Computed values

HSE06 predicts that LaYPd₅Ga₂ (P4/mmm, No. 123) has an electronic DOS in a window of about ±0.4 eV centered on the Fermi energy of 0.402 states/eV per atom.

HSE06 gives ordered Hf₀.₅Zr₀.₅Mo₂O₈ (Pm, No. 6) a computed energy band gap of 4.6 eV.

PBEsol gives Y₆AsSe₅ (C2/m, No. 12) an electronic DOS in a window of about ±0.4 eV centered on the Fermi energy of 0.426 states/eV per atom, an isotropic shear modulus μ (Hill approximation) of 40.02 GPa, a Hill-averaged Young's modulus of 103.8 GPa, a Hill-averaged Poisson ratio of 0.297, an aggregate compressional wave velocity VP of 4.808 km s⁻¹ and an aggregate shear-wave velocity VS of 2.585 km s⁻¹.

PBEsol predicts that a (11-20)-oriented BaRhPd₂Ga₄ surface (R-3m, No. 166) (d_slab = 10.6 Å) has a computed energy band gap of 0.0 eV.

rev-vdW-DF2 gives ordered NpOI₀.₅Br₀.₅ (Imma, No. 74) a magnetization M of 1.3 μB per atom.

LDA gives Ag₄TeO₄S (P2₁3, No. 198) (remark: doubtful: it includes the strain energy of another functional's geometry) a formation enthalpy of -0.8 eV atom⁻¹.

WC gives ZrRhAs (F-43m, No. 216) a hole conductivity effective mass (directional harmonic mean) of 0.351 m0.

r²SCAN+SOC gives a (101)-oriented BaRh₂B₂ surface (I4/mmm, No. 139) (d_slab = 7.3 Å) a workfunction of 3.9 eV.

r²SCAN gives the point defect Gd_Y (6-fold site) in Y₃InN₂ (P6₃/mmc, No. 194) (1/18 substitution) a ΔE_sub of 0.3 eV.

r²SCAN predicts that the neutral point defect Co_Cu in ScCoCuSn (F-43m, No. 216) (32 atoms per supercell) has a degree of spin polarisation around EF of -47.60 %, a total magnetic moment per cell of 12.28 μB and a largest local spin magnetic moment μ_spin of 1.593 μB.

HSE06 predicts that the (10-10) surface of Zr2V3Ir (P63/mmc) (13.3 Å film) (remark: doubtful: it includes the strain energy of another functional's geometry) has a surface energy σ of 2.5 J/m2.

PBEsol gives Y substituting for Mo in A15 Mo3Sn (Pm-3n) (1 in 24) an electronic DOS in a window of about ±0.4 eV centered on the Fermi energy of 0.562 states/eV per atom.